DFT results

Task: estimate the TASK result for an interstitial O atom near the interface of a SiO₂ layer on Si(110) (7.9 Å into the Si from interface 1, bonded to 2 Si at charge 0) (remark: one site in one model; shallow levels aren't counted).
Answer: equilibrium charge state for any Fermi level position in the Si gap 0.00 e